Calculations on the (11-20) surface of ScGaZnO4 (R3m) (8.2 Å film) with LDA (remark: doubtful: it includes the strain energy of another functional's geometry) yield a specific surface energy of 1.5 J m⁻².
Calculations on the (010) AuCuIn2O4 surface (C2/m, #12) (6.6 Å thick layer) with PET-OMat-S+D3(BJ) (machine-learned potential) yield a specific surface energy of 1.1 J m⁻².
Calculations on the (110) surface of RhNiAl2 (P4/mmm) (8.4 Å film) with PET-OMat-S (machine-learned potential) yield a specific surface energy of 1.6 J m⁻².
Calculations on the (100) surface of C54 TiSi2 (Fddd) (6.0 Å film) with PET-MAD-S 1.6 (machine-learned potential) yield a specific surface energy of 2.2 J m⁻².
Calculations on the (010) AuCuSn2 surface (Pnnm, #58) (10.8 Å thick layer) with WC (remark: doubtful: it includes the strain energy of another functional's geometry) yield a specific surface energy of 1.0 J m⁻².
With LDA, we obtain for the (11-20) ordered HgSe0.5Te0.5 surface (P3m1, #156) (6.6 Å thick layer) a specific surface energy of 0.2 J m⁻².
Calculations on the (11-20) ordered In0.5Al0.5N surface (R-3m, #166) (6.2 Å thick layer) with PET-OMAD-S (machine-learned potential) yield a specific surface energy of 1.8 J m⁻².
When Co (Fm-3m) is measured, the mean surface energy is 2.282 J/m² (high temperature, near melting point). With PBEsol, we obtain for the (001) surface of Co (Fm-3m) (14.1 Å film) (remark: doubtful: it includes the strain energy of another functional's geometry) a specific surface energy of 2.9 J m⁻².
Calculations on the (100) Sc5InN6 surface (C2/m, #12) (4.8 Å thick layer) with r2SCAN yield a specific surface energy of 3.3 J m⁻².
With LDA, we obtain for the (001) rock-salt lanthanum monotelluride surface (Fm-3m, #225) (16.2 Å thick layer) (remark: doubtful: it includes the strain energy of another functional's geometry) a specific surface energy of 0.6 J m⁻².
With LDA, we obtain for the (11-20) InAlAsSb surface (P3m1, #156) (6.5 Å thick layer) (remark: doubtful: it includes the strain energy of another functional's geometry) a specific surface energy of 0.7 J m⁻².
Calculations on the (100) ordered ZnSe0.5Te0.5 surface (Pmn2_1, #31) (6.2 Å thick layer) with PBE (remark: doubtful: it includes the strain energy of another functional's geometry) yield a specific surface energy of 0.2 J m⁻².
Calculations on the (11-20) CuPt-ordered Ga0.5In0.5As surface (R3m, #160) (6.2 Å thick layer) with LDA (remark: doubtful: it includes the strain energy of another functional's geometry) yield a specific surface energy of 0.7 J m⁻².
With PW91, we obtain for the (110) TiCoCuAl surface (P4mm, #99) (9.9 Å thick layer) (remark: doubtful: it includes the strain energy of another functional's geometry) a specific surface energy of 1.6 J m⁻².
Calculations on the (100) LaCo2B2 surface (I4/mmm, #139) (7.1 Å thick layer) with PBEsol yield a specific surface energy of 2.4 J m⁻².
With PBEsol, we obtain for the (010) CoNiRu surface (Imm2, #44) (3.5 Å thick layer) a specific surface energy of 3.1 J m⁻².
Calculations on the (11-20) ScInAlN3 surface (P3m1, #156) (9.4 Å thick layer) with PET-MAD-S 1.6 (machine-learned potential) yield a specific surface energy of 2.3 J m⁻².
With r2SCAN+rVV10, we obtain for the (11-20) TaPbS2 surface (P6_3/mmc, #194) (8.2 Å thick layer) (remark: doubtful: it includes the strain energy of another functional's geometry) a specific surface energy of 1.4 J m⁻².
Calculations on the (11-20) surface of Mg2Cd2HgS5 (R3m) (8.2 Å film) with PBE+D3 (remark: doubtful: it includes the strain energy of another functional's geometry) yield a specific surface energy of 0.7 J m⁻².
Calculations on the (0001) surface of ilmenite-type ZnTiO3 (R-3) (9.2 Å film) with r2SCAN yield a specific surface energy of 0.7 J m⁻².
With PET-OMAD-S (machine-learned potential), we obtain for the (010) SnIn surface (C2/m, #12) (10.1 Å thick layer) a specific surface energy of 0.5 J m⁻².
Calculations on the (110) surface of RbAu (Pm-3m) (17.8 Å film) with PBE yield a specific surface energy of 0.1 J m⁻².
Calculations on the (11-20) AlBiO3 surface (R-3, #148) (7.6 Å thick layer) with r2SCAN yield a specific surface energy of 0.9 J m⁻².
Calculations on the (110) surface of TiMoN (Imma) (7.4 Å film) with LDA (remark: doubtful: it includes the strain energy of another functional's geometry) yield a specific surface energy of 3.2 J m⁻².
Calculations on the (11-20) Si3C surface (R3m, #160) (4.9 Å thick layer) with WC yield a specific surface energy of 1.2 J m⁻².
With MACE-MPA-0 (machine-learned potential), we obtain for the (100) surface of MgZn4S5 (I-4) (4.3 Å film) a specific surface energy of 0.6 J m⁻².
With PET-OMat-S (machine-learned potential), we obtain for the (111) L12 MgAg3 surface (Pm-3m, #221) (9.4 Å thick layer) a specific surface energy of 0.8 J m⁻².
Calculations on the (110) RhTaO4 surface (I4_1md, #109) (4.7 Å thick layer) with r2SCAN yield a specific surface energy of 1.4 J m⁻².
Calculations on the (11-20) ordered In0.25Al0.75N surface (P3m1, #156) (8.0 Å thick layer) with PET-OMat-S (machine-learned potential) yield a specific surface energy of 1.6 J m⁻².
With PET-OMat-S (machine-learned potential), we obtain for the (100) ordered Ga0.25Al0.75 surface (P2_1/m, #11) (13.3 Å thick layer) a specific surface energy of 0.6 J m⁻².
Calculations on the (10-10) surface of Na2LiSn (P63/mmc) (4.3 Å film) with PET-OMat-S (machine-learned potential) yield a specific surface energy of 0.4 J m⁻².
With PET-OMat-S (machine-learned potential), we obtain for the (11-20) MoRuN2 surface (P6_3/mmc, #194) (7.1 Å thick layer) a specific surface energy of 1.6 J m⁻².